Calculated properties

With r2SCAN+D3(BJ)-ATM, we obtain for the (0 0 1) face of orthorhombic RhPt3In (space group Cmcm) (5.9 Å thick film) a surface energy per unit area of 2.08 J m-2. With r2SCAN, we obtain for the (010) surface of Mg2HgSe3 (space group Cc) (6.4 Å film) a surface energy per unit area of 0.40 J m-2. With PET-MAD-S 1.6 (machine-learned potential), we obtain for the (0 0 1) face of tetragonal Ti2Te (space group I4/mmm) (13.1 Å thick film) a surface energy per unit area of 2.35 J m-2. Calculations on the (1 0 0) face of monoclinic Co2Pt4Ni3 (space group C2/m) (12.2 Å thick film) with EAM (force field) yield a surface energy per unit area of 2.32 J m-2. Calculations on the (10-10) surface of Sc3IrO (space group R-3c) (3.5 Å film) with PBEsol yield a surface energy per unit area of 1.36 J m-2. With PBEsol, we obtain for the (1 1 0) face of orthorhombic PtNiCu3 (space group Imm2) (8.4 Å thick film) a surface energy per unit area of 1.73 J m-2. With PBEsol, we obtain for the (11-20) face of rhombohedral Sr2CuSi (space group R3m) (4.2 Å thick film) a surface energy per unit area of 0.73 J m-2. With r2SCAN, we obtain for the (001) surface of Rb2CaBr4 (space group C2/m) (8.1 Å film) a surface energy per unit area of 0.18 J m-2.